First-principles data

## Pb3ZrTi2O9 (Pmm2), -0.75% uniaxial strain along [100]
PBEsol results
longest distance from Pb to its first shell of neighbours: 2.882 Å
mean transverse strain: 0.374 %

## PZT 50/50 (Pb₂ZrTiO₆) (Pmm2, No. 25), +2.25% (010) biaxial strain
PBEsol results
longest distance from Pb to its first shell of neighbours: 2.922 Å
strain normal to the (010) plane: -1.524 %

## Pb₃CdSn₂S₆ (Cmmm, No. 65)
r2SCAN results
longest distance from Pb to its first shell of neighbours: 3.216 Å

## BaPbHfZrO₆ (Pmmm, No. 47), +1.5% (001) biaxial strain
PBEsol results
longest distance from Pb to its first shell of neighbours: 2.979 Å
strain normal to the (001) plane: -1.109 %

## MgPbGe2N4 (Cm), at 7.5 GPa
PBE results
longest distance from Pb to its first shell of neighbours: 2.374 Å
change in volume: -7.138 %

## Pb₃SnS₂Se₂ (Pmmm, No. 47), under uniaxial strain of -2% in the [100] direction
PBE results
longest distance from Pb to its first shell of neighbours: 3.071 Å
mean transverse strain: 0.610 %

## PbGe₃Se₄ (Pm, No. 6), +3% (001) biaxial strain
r2SCAN+rVV10 results
longest distance from Pb to its first shell of neighbours: 3.557 Å
strain normal to the (001) plane: -1.387 %

## Pb₆S₅Se (C2/m, No. 12), +3% (001) biaxial strain
r2SCAN results
longest distance from Pb to its first shell of neighbours: 3.147 Å
strain normal to the (001) plane: -2.554 %

## Pt₄PbBi₂Sb (Pmm2, No. 25), +3% (001) biaxial strain
PBE results
longest distance from Pb to its first shell of neighbours: 2.940 Å
strain normal to the (001) plane: -3.539 %

## Mo₆PbSe₄S₄ (P1̄, No. 2), +1% (001) biaxial strain
PBE results
longest distance from Pb to its first shell of neighbours: 3.341 Å
strain normal to the (001) plane: -0.699 %

## Pb₄S₂SeTe (P2/m, No. 10), -1% (001) biaxial strain
PBE results
longest distance from Pb to its first shell of neighbours: 3.199 Å
strain normal to the (001) plane: 1.039 %

## Cs₂PbSnI₆ (Pmc2₁, No. 26), +1.5% (001) biaxial strain
LDA results
longest distance from Pb to its first shell of neighbours: 3.326 Å
strain normal to the (001) plane: -1.703 %

## Pb5Zr3Ti2O15 (Cm), -1% uniaxial strain along [100]
PBEsol results
longest distance from Pb to its first shell of neighbours: 3.164 Å
mean transverse strain: 0.546 %

## Pb3CdTe4 (Imma), -1.6% biaxial strain in the (100) plane
r2SCAN results
longest distance from Pb to its first shell of neighbours: 3.314 Å
strain normal to the (100) plane: 0.303 %

## Pb₂SO₅ (C2/m, No. 12), under uniaxial strain of -1% in the [010] direction
PBE results
longest distance from Pb to its first shell of neighbours: 2.798 Å
mean transverse strain: 0.216 %

## Pb₂TiSnO₆ (Pmm2, No. 25), +0.75% (001) biaxial strain
PBEsol results
longest distance from Pb to its first shell of neighbours: 2.897 Å
strain normal to the (001) plane: -0.871 %

## Pb₃S₂Se (Immm, No. 71), under uniaxial strain of -1.5% in the [100] direction
PBEsol results
longest distance from Pb to its first shell of neighbours: 3.032 Å
mean transverse strain: 0.485 %

## BaPbTi₂O₆ (Pmm2, No. 25), under uniaxial strain of +1% in the [001] direction
PBEsol results
longest distance from Pb to its first shell of neighbours: 2.800 Å
mean transverse strain: -0.209 %

## lead zirconate (PbZrO₃) (Amm2, No. 38), under uniaxial strain of +0.75% in the [010] direction
PBEsol results
longest distance from Pb to its first shell of neighbours: 2.644 Å
mean transverse strain: -0.252 %

## RbPbI₂Br (Pmmm, No. 47), under an applied pressure of 3 GPa
r2SCAN results
longest distance from Pb to its first shell of neighbours: 3.161 Å
change in volume: -13.15 %

## Pb₄SSe₂Te (Pmm2, No. 25)
rev-vdW-DF2 results
longest distance from Pb to its first shell of neighbours: 3.320 Å

## MgPb₂S₂Se (Imm2, No. 44)
PBE results
longest distance from Pb to its first shell of neighbours: 3.162 Å

## lead iron tantalate (Pb₂FeTaO₆) (Pmm2, No. 25), -2% (010) biaxial strain
PBE results
remark: not the ground state
longest distance from Pb to its first shell of neighbours: 2.880 Å
strain normal to the (010) plane: 1.669 %

## Pb2HfTiO6 (Pmm2), +1.6% biaxial strain in the (001) plane
PBE results
longest distance from Pb to its first shell of neighbours: 2.972 Å
strain normal to the (001) plane: -2.162 %

## BaPb₂As₂O₈ (P1, No. 1), +2% (010) biaxial strain
PBEsol results
longest distance from Pb to its first shell of neighbours: 3.016 Å
strain normal to the (010) plane: -2.213 %

## orthorhombic barium metaplumbate, under uniaxial strain of +0.5% in the [100] direction
r2SCAN results
longest distance from Pb to its first shell of neighbours: 2.180 Å
mean transverse strain: -0.120 %